| formula | functional | hull distance [meV per atom] | cohesive energy E_c [eV per atom] | theoretical density [g/cc] | experiment |
|---|---|---|---|---|---|
| stannite copper cadmium germanium selenide | r2SCAN meta-GGA | 3 | 3.27 | 5.65 | density = 5.45 g/cm³ (α, stannite type) |